| compound | symmetry | system | functional | remark | result |
|---|---|---|---|---|---|
| HZO (HfZrO4) | Pc | W–C defect pair (W_Hf–C_O), polar orthorhombic phase, Hf and Zr in alternate (001) planes, charge +1, spin 1/2, on the O site with 2 Hf and 1 Zr at a mean 2.11 Å, about C1 symmetry, nucleus: Zr with 6 O at 2.03 to 2.26 Å and 1 C at 2.36 Å, 2.36 Å from the atom with the most spin | DD-PBE0 on HSE06 geometries | not checked against measurements; this charge is never the stable one | ⁹¹Zr quadrupole coupling constant CQ -28.3 MHz |
| monoclinic ZrO2 | P21/c | Nb on Zr's site next to interstitial F, charge +1, spin 1/2, about C1 symmetry, nucleus: Zr with 7 O at 2.07 to 2.29 Å and 1 F at 2.25 Å, 2.22 Å from the atom with the most spin | PBEsol on HSE06 geometries | a lower, rearranged state exists | ⁹¹Zr quadrupole coupling constant CQ 24.1 MHz; local spin population from Voronoi analysis -0.001 electrons |
| monoclinic HfO2 | P21/c | La on Hf's site next to Zr on Hf's site, charge 0, spin 1/2, about C1 symmetry, nucleus: Zr with 7 O at 1.97 to 2.27 Å, part of the defect, 3.89 Å from the atom with the most spin | PBEsol on HSE06 geometries | - | ⁹¹Zr quadrupole coupling constant CQ 30.4 MHz; local spin population from Voronoi analysis 0.000 electrons |